| formula | system | functional | remark | energy required to desorb the volatile reaction product [eV] |
|---|---|---|---|---|
| NH2/NH-terminated β-Si3N4(10-10) (4.5 NH2/nm², 4.5 NH/nm²) | etch step (*N)2Si(OH)2 + H2O(g) + H2O(g) → (*N)Si(OH)3 + *NH + H2O(g) (H2O breaking the Si-N back bond, with a second H2O as the proton's relay; once the site has reacted with 1 H2O), 1.32 nm² slab model | HSE06-D3(BJ)//r2SCAN+rVV10 with a CCSD(T) cluster correction | not checked against measurements; a better way to the gas may need less | 0.45 |